Simulation summary

At the r2SCAN+rVV10 level, Mg_5 on clean β-Si3N4(0001) (lowest-energy isomer identified, without surface reaction) (remark: this method missed its lab check; the surface is metastable, as it has a lower form; the flat form isn't level) shows a ΔE per atom relative to bulk metal of -1.42 eV, a binding energy per atom relative to free atoms (positive = bound) of 3.24 eV and a fragmentation energy, N → 3 + 2 atoms, both fragments adsorbed of -1.15 eV.
According to r2SCAN+rVV10, Pd4 cluster on Ag(111) (lowest-energy isomer identified, without surface reaction) (remark: this method missed its lab check; rests on an intact structure that is metastable against reacting with the surface; this method wrongly makes the bulk metal magnetic) has a ΔE per atom relative to bulk metal of 0.89 eV.
At the DFT-PBEsol level, Ta_4 on clean rutile TiO2(110) (lowest-energy isomer identified, without surface reaction) (remark: the same calculation in r2SCAN+rVV10 missed its lab check; rests on an intact structure that is metastable against reacting with the surface; depends on the slab's thickness) shows a ΔE per atom relative to bulk metal of 1.54 eV, a binding energy per atom relative to free atoms (positive = bound) of 7.39 eV and a fragmentation energy, N → 2 + 2 atoms, both fragments adsorbed of 1.24 eV.
At the RPBE level, Pd3 cluster on Rh(111) (lowest-energy isomer identified, without surface reaction) (remark: the same calculation in r2SCAN+rVV10 missed its lab check; this method wrongly makes the bulk metal magnetic) shows a ΔE per atom relative to bulk metal of 0.22 eV.